DFT results

Q: What does PBE0-D3(BJ)//ωB97X-D3(BJ) give for the gas-phase dissociative electron attachment e⁻ + PhCOOH → Ph + HOCO⁻ (parent molecule: benzoic acid) (remark: not checked against measurements)?
A: The thermochemical reaction threshold ΔE(0 K) is 3.26 eV.

Q: What does ωB97M-V//ωB97X-D3(BJ) give for the gas-phase ion-pair formation e⁻ + TaF5(py) → TaF5⁻ + pyridine⁺ + e⁻ (py: pyridine) (remark: not checked against measurements)?
A: The thermochemical reaction threshold ΔE(0 K) is 9.40 eV.

Task: estimate the B2GP-PLYP-D3(BJ)//ωB97X-D3(BJ) result for the gas-phase DEA reaction ReI₄ + e⁻ → ReI₃⁻ + I (remark: not checked against measurements).
Answer: thermochemical reaction threshold ΔE(0 K) -0.18 eV

Task: estimate the ωB97M-V//ωB97X-D3(BJ) result for dissociative electron attachment to gas-phase GeCl₃(O₂CH) forming O₂CH⁻ and GeCl₃ (remark: not checked against measurements).
Answer: thermochemical reaction threshold ΔE(0 K) 0.33 eV

Task: estimate the ωB97M-V//ωB97X-D3(BJ) result for the gas-phase ion-pair formation e⁻ + TiCl2(NMe2) → TiCl(NMe2)⁺ + Cl⁻ + e⁻ (remark: not checked against measurements).
Answer: thermochemical reaction threshold ΔE(0 K) 7.97 eV

Q: What does B2GP-PLYP-D3(BJ)//ωB97X-D3(BJ) give for ion-pair production in the gas phase (e + Pt(PF₃)₄ → Pt(PF₃)₃⁺ + PF₃⁻ + e) (remark: not checked against measurements)?
A: The thermochemical reaction threshold ΔE(0 K) is 10.22 eV.

Task: estimate the r²SCAN-D4//ωB97X-D3(BJ) result for the gas-phase dissociative electron attachment e⁻ + SiI(OMe) → Si(OMe) + I⁻ (remark: not checked against measurements).
Answer: thermochemical reaction threshold ΔE(0 K) 0.16 eV

Task: estimate the B2GP-PLYP-D3(BJ)//ωB97X-D3(BJ) result for dissociative ionization of gaseous HfCl₄(PH₃) to HfCl₄⁺ + PH₃ + 2e⁻ by electron impact (remark: not checked against measurements).
Answer: thermochemical reaction threshold ΔE(0 K) 11.93 eV

Q: What does B2GP-PLYP-D3(BJ)//ωB97X-D3(BJ) give for the gas-phase ion-pair formation e⁻ + TeH(OSiMe3) → Te(OSiMe3)⁺ + H⁻ + e⁻ (remark: not checked against measurements)?
A: The thermochemical reaction threshold ΔE(0 K) is 9.81 eV.

Q: What does B2GP-PLYP-D3(BJ)//ωB97X-D3(BJ) give for gas-phase CO⁺ formation via e⁻ + Co(SiCl₃)(CO) → Co(SiCl₃) + CO⁺ + 2e⁻ (remark: not checked against measurements)?
A: The thermochemical reaction threshold ΔE(0 K) is 15.56 eV.

Task: estimate the r²SCAN-D4//ωB97X-D3(BJ) result for the gas-phase ion-pair formation e⁻ + AlH(OMe)2 → Al(OMe)2⁺ + H⁻ + e⁻ (remark: not checked against measurements).
Answer: thermochemical reaction threshold ΔE(0 K) 9.78 eV

Task: estimate the r²SCAN-D4//ωB97X-D3(BJ) result for the reaction GaF₃(g) + e⁻ → GaF₂⁺(g) + F⁻(g) + e⁻ (remark: not checked against measurements).
Answer: thermochemical reaction threshold ΔE(0 K) 11.13 eV

Q: What does PBE0-D3(BJ)//ωB97X-D3(BJ) give for dissociative electron attachment to gas-phase CF₃CHO forming HCO⁻ and CF₃ (parent molecule: trifluoroacetaldehyde) (remark: not checked against measurements)?
A: The thermochemical reaction threshold ΔE(0 K) is 3.16 eV.

Q: What does ωB97M-V//ωB97X-D3(BJ) give for the gas-phase dissociative electron attachment e⁻ + MeNO2 → NO2 + CH3⁻ (parent molecule: nitromethane) (remark: not checked against measurements)?
A: The thermochemical reaction threshold ΔE(0 K) is 2.53 eV.

Q: What does B2GP-PLYP-D3(BJ)//ωB97X-D3(BJ) give for the gas-phase dissociative electron attachment e⁻ + BH(OiPr) → BH⁻ + OiPr (remark: not checked against measurements)?
A: The thermochemical reaction threshold ΔE(0 K) is 5.15 eV.

Task: estimate the PBE0-D3(BJ)//ωB97X-D3(BJ) result for the gas-phase dissociative ionization e⁻ + IF3 → IF2 + F⁺ + 2 e⁻ (remark: not checked against measurements).
Answer: thermochemical reaction threshold ΔE(0 K) 20.31 eV

Q: What does r²SCAN-D4//ωB97X-D3(BJ) give for the gas-phase ion-pair formation e⁻ + FeF3 → FeF2⁺ + F⁻ + e⁻ (remark: not checked against measurements)?
A: The thermochemical reaction threshold ΔE(0 K) is 11.03 eV.

Q: What does B2GP-PLYP-D3(BJ)//ωB97X-D3(BJ) give for gas-phase SH⁺ formation via e⁻ + MoF₅(SH) → MoF₅ + SH⁺ + 2e⁻ (remark: not checked against measurements)?
A: The thermochemical reaction threshold ΔE(0 K) is 11.76 eV.

Task: estimate the PBE0-D3(BJ)//ωB97X-D3(BJ) result for the gas-phase ion-pair formation e⁻ + Ta(NtBu)(NMe2)3 → Ta(NMe2)3⁺ + NtBu⁻ + e⁻ (remark: not checked against measurements).
Answer: thermochemical reaction threshold ΔE(0 K) 10.73 eV

Q: What does B2GP-PLYP-D3(BJ)//ωB97X-D3(BJ) give for the gas-phase dissociative ionization e⁻ + Zn(OMe)2 → Zn(OMe) + OCH3⁺ (rearranged) + 2 e⁻ (remark: not checked against measurements)?
A: The thermochemical reaction threshold ΔE(0 K) is 10.71 eV.

Q: What does r²SCAN-D4//ωB97X-D3(BJ) give for the gas-phase electron-impact dissociative ionization CH₂Cl + e⁻ → Cl⁺ + CH₂ + 2e⁻ (remark: not checked against measurements)?
A: The thermochemical reaction threshold ΔE(0 K) is 17.07 eV.

Task: estimate the B2GP-PLYP-D3(BJ)//ωB97X-D3(BJ) result for the gas-phase ion-pair formation e⁻ + ZnEt(OtBu) → Zn(OtBu)⁻ + C2H5⁺ + e⁻ (remark: not checked against measurements).
Answer: thermochemical reaction threshold ΔE(0 K) 9.36 eV

Task: estimate the ωB97M-V//ωB97X-D3(BJ) result for the gas-phase dissociative electron attachment e⁻ + In(allyl)2 → In(allyl) + allyl⁻ (remark: not checked against measurements; a structure keeps a stray imaginary mode).
Answer: thermochemical reaction threshold ΔE(0 K) -0.18 eV

Task: estimate the CCSD(T)//ωB97X-D3(BJ) result for the gas-phase dissociative electron attachment e⁻ + SiCl(OEt) → SiCl⁻ + OEt (remark: not checked against measurements; a structure keeps a stray imaginary mode).
Answer: thermochemical reaction threshold ΔE(0 K) 3.62 eV

Task: estimate the r²SCAN-D4//ωB97X-D3(BJ) result for the gas-phase dissociative ionization e⁻ + Rh(PMe3) → Rh + PMe3⁺ + 2 e⁻ (remark: not checked against measurements; a ground state's spin is unsure; an atom's spin-orbit lowering may be too small).
Answer: thermochemical reaction threshold ΔE(0 K) 9.79 eV

Q: What does B2GP-PLYP-D3(BJ)//ωB97X-D3(BJ) give for the gas-phase DEA reaction MoOCl + e⁻ → MoO + Cl⁻ (remark: not checked against measurements)?
A: The thermochemical reaction threshold ΔE(0 K) is 1.28 eV.

Q: What does ωB97M-V//ωB97X-D3(BJ) give for the gas-phase electron-impact dissociative ionization InCl₂Br + e⁻ → Cl⁺ + InClBr + 2e⁻ (remark: not checked against measurements)?
A: The thermochemical reaction threshold ΔE(0 K) is 16.66 eV.

Q: What does r²SCAN-D4//ωB97X-D3(BJ) give for the gas-phase dissociative electron attachment e⁻ + Ru(EtCp)(CO) → Ru(CO)⁻ + EtCp (remark: not checked against measurements)?
A: The thermochemical reaction threshold ΔE(0 K) is 2.31 eV.

Task: estimate the B2GP-PLYP-D3(BJ)//ωB97X-D3(BJ) result for the gas-phase dissociative ionization e⁻ + SiCl(NHMe) → Si(NHMe)⁺ + Cl + 2 e⁻ (remark: not checked against measurements).
Answer: thermochemical reaction threshold ΔE(0 K) 11.04 eV

Task: estimate the r²SCAN-D4//ωB97X-D3(BJ) result for the gas-phase dissociative electron attachment e⁻ + Fe(C4H6)(CO)2 → Fe(CO)2⁻ + 1,3-C4H6 (ligand: butadiene) (remark: not checked against measurements; a ground state's spin is unsure).
Answer: thermochemical reaction threshold ΔE(0 K) 1.41 eV

Task: estimate the PBE0-D3(BJ)//ωB97X-D3(BJ) result for the gas-phase dissociative ionization e⁻ + AlBr3(NCMe) → AlBr2(NCMe)⁺ + Br + 2 e⁻ (NCMe: acetonitrile) (remark: not checked against measurements).
Answer: thermochemical reaction threshold ΔE(0 K) 10.16 eV

Task: estimate the ωB97M-V//ωB97X-D3(BJ) result for the gas-phase dissociative electron attachment e⁻ + MnH2 → MnH + H⁻ (remark: not checked against measurements; a ground state's spin is unsure).
Answer: thermochemical reaction threshold ΔE(0 K) 2.31 eV